low-density non-crystalline InGaZnO₄ (mass density 4.75 g/cm³), H atom (neighbours Ga at 1.53 Å (which has 3 O); nearest O at 2.73 and 2.89 Å; H at 2.00 Å) at an O vacancy holding two H (charge 0; as two H on metals; the missing O was bonded to 1 In, 1 Ga and 1 Zn; nearest metals Ga at 2.0 Å, Zn at 2.2 Å, In at 2.2 Å, Ga at 3.0 Å and Zn at 3.7 Å)
functional: HSE06 on r2SCAN geometries
remark: such values missed their lab check, which had only other elements; a learned potential made the glass
electric quadrupole coupling constant C_Q of the ²H nucleus: 0.083 MHz
EFG asymmetry parameter η: 0.02

a-InGaZnO (In:Ga:Zn = 2:1:1), H atom (neighbours Ga at 1.71 Å (which has 3 O), In at 1.96 Å (5 O); nearest O at 2.74 and 2.80 Å) at an O vacancy holding one H (charge +1; as H on metal; the missing O was bonded to 3 In and 1 Ga; nearest metals In at 2.0 Å, Ga at 2.0 Å, In at 2.7 Å, In at 3.3 Å and Ga at 3.6 Å)
functional: r2SCAN
remark: such values missed their lab check, which had only other elements; a learned potential made the glass
electric quadrupole coupling constant C_Q of the ²H nucleus: 0.051 MHz
EFG asymmetry parameter η: 0.43